DFT results

- alpha-gallium nitride, Li_Ga-Liᵢ, charge 0, spin 1/2, about Cs symmetry, nucleus: Ga with 4 N at 1.94 to 1.95 Å, 4.36 Å from the atom with the most spin, mean of 2 alike: PBEsol on HSE06 geometries (remark: the isotropic part lacks core polarization) isotropic ⁶⁹Ga hyperfine coupling a -11.9 MHz, axial ⁶⁹Ga hyperfine coupling b (A∥ = a + 2b) 1.23 MHz
- β-gallium oxide [C2/m, No. 12], Sn_Ga-V_Ga, charge -1, spin 1/2, on the Ga site with 4 O at a mean 1.84 Å and the Ga site with 4 O at a mean 1.84 Å, about Cs symmetry, nucleus: Ga with 4 O at 1.83 to 1.86 Å, 3.27 Å from the atom with the most spin, mean of 2 alike: r²SCAN on HSE06 geometries (remark: this charge is never the stable one; the isotropic part lacks core polarization; in a test radical the isotropic part was over 25% off the all-electron value) isotropic ⁶⁹Ga hyperfine coupling a -4.22 MHz, axial ⁶⁹Ga hyperfine coupling b (A∥ = a + 2b) 0.40 MHz